When BaSrZr2O6 in P4/mmm is calculated with DFT (PBEsol), the mean electron mass is 0.48 m_e.
When MgZn3O4 in P3m1 (P = 9 GPa) is calculated with DFT (PBEsol), the mean electron mass is 0.22 m_e.
We ran DFT (PBEsol) on Mg6S4TeSe in R3 and found that its mean electron mass is 0.23 m_e.
When orthorhombic WSnO4 (biaxially strained by +2.4% in the (010) plane, cell otherwise fixed) is calculated with DFT (r2SCAN), the mean electron mass is 1.98 m_e.
We ran GFN1-xTB (tight binding) on SnGe4Si7 in Cm (+1.5% [010] uniaxial strain) (remark: doubtful: the gap is so narrow that the bands may be inverted) and found that its mean electron mass is 0.33 m_e.
We ran DFT (r2SCAN) on KScZr2O6 in Amm2 and found that its mean electron mass is 1.73 m_e.
When AlBN2 in Cm is calculated with DFT (PBEsol), the mean electron mass is 0.75 m_e.
When Ge3Si3N8 in P-6 (-1% biaxial strain in the (0001) plane) is calculated with DFT (PBE), the mean electron mass is 0.37 m_e.
We ran optB88-vdW on CuAlSiO4 in I212121 (at 3 GPa) and found that its mean electron mass is 0.44 m_e.
When SrGa2As2 in P21/c is calculated with WC, the mean electron mass is 0.30 m_e.
We ran DFT (PBEsol) on MgCd4Zn3O8 in Pm (-1.2% [001] uniaxial strain) (remark: doubtful: the gap is so narrow that the bands may be inverted) and found that its mean electron mass is 0.07 m_e.
We ran DFT (PBEsol) on Ba3ZrTi2O9 in P-3m1 and found that its mean electron mass is 0.60 m_e.
When a two-dimensional (2D) nanosheet of InBiSb4Se6Te3 (biaxial in-plane strain ε = +2.4%) is calculated with DFT (PBEsol), the mean electron mass is 0.24 m_e.
We ran r2SCAN+D3(BJ) on β-copper mercury iodide in I-42m (+2.4% isotropic strain within the (100) plane) and found that its mean electron mass is 0.24 m_e.
We ran DFT (PBE) on Sn2GeSi3N8 in Pm (shear strain of +1.5% between the [010] and [100] directions) and found that its mean electron mass is 0.33 m_e.
We ran PBE+D3(BJ) on In3GaSe4 in P3m1 (+2% isotropic strain within the (10-10) plane) and found that its mean electron mass is 0.08 m_e.